First-principles data

Fe2Ba3O8 (R-3m, no. 166) was studied in MS-B86bl, where its spin polarisation in the vicinity of the Fermi level equals 83.27 % and its largest atomic spin magnetic moment equals 2.219 μB.
Within DFT-r2SCAN, Sn2Cd2MgSe5(11-20) surface (R3m, no. 160) (4.1 Å film) is found to have an E_vac − E_CBM of 3.36 eV.
Within r²SCAN+SOC, the (001) surface of CaIn2Ir4Sn4 (I-42m) (14.5 Å film) (remark: doubtful: it includes the strain energy of another functional's geometry) is found to have a specific surface energy of 1.54 J m⁻².
AuPd5Mg4(110) surface (P4/mmm, no. 123) (9.1 Å film) was studied in DFT-HSE06, where its vacuum work function equals 4.13 eV.
Within PBEsol+DMFT, CoPt2Ni (I4/mmm) is found to have a largest long-lived d-shell local moment in the paramagnetic state of 1.528 μB, a largest unscreened (instantaneous) d-shell local moment of 1.893 μB and a quasiparticle mass enhancement of 2.775.
AuYO(100) surface (P4/nmm, no. 129) (5.7 Å film) was studied in DFT-PBEsol, where its E_vac − E_CBM equals 3.11 eV.
Within HISS, Al2Au2Zr(100) surface (P4/nmm, no. 129) (8.1 Å film) is found to have a calculated band-gap energy of 0.00 eV.
Within DFT-PBEsol, the (100) surface of GdTiO3 (Pnma) (11.2 Å film) (remark: doubtful) is found to have an avg. NN distance r_NN of 2.018 Å, a slab thickness d between the centres of the outermost atoms of 10.20 Å and a shortest interatomic distance d_min of 1.841 Å.
A neutral missing O atom (v(O)) (site 3 of 8) in Ti3SiO8 (Cm, no. 8) (36-atom cell) was studied in DFT-PBEsol, where its total spin moment m_s of the cell equals 2 μB and its largest atomic spin magnetic moment equals 0.428 μB.
A neutral missing Mg atom (v(Mg)) in Al3InMg2O8 (C2/m, no. 12) (28-atom cell) was studied in SCAN+rVV10, where its total spin moment m_s of the cell equals 2 μB and its largest atomic spin magnetic moment equals 0.480 μB.
Within MS-B86bl, layered perovskite Sr2RuO4 (I4/mmm) is found to have a density of electronic states g(E) within roughly 0.4 eV on either side of the Fermi level of 0.465 states/eV per atom.
Within DFT-PBEsol, In substituting for Cu in chalcopyrite CuAlSe2 (I-42d) (1 in 10) is found to have a substitution energy E_sub of 1.58 eV.
Al2MoNi3B4 (Cm, no. 8) was studied in vdW-DF, where its calculated band-gap energy equals 0.00 eV.
Within DFT-r2SCAN, a Sn atom occupying an In lattice site (Sn(In)) (site 1 of 3) in In8RhLa2 (Cmmm, no. 65) (1 in 24) is found to have a density of electronic states g(E) within roughly 0.4 eV on either side of the Fermi level of 0.382 states/eV per atom.
NiZr2AsP(11-20) surface (P63/mmc, no. 194) (3.8 Å film) was studied in BEEF-vdW (remark: doubtful: it includes the strain energy of another functional's geometry), where its specific surface energy equals 1.58 J m⁻².
SrS2O (Aea2, no. 41) was studied in LAK, where its formation energy from the elements equals -1.29 eV atom⁻¹.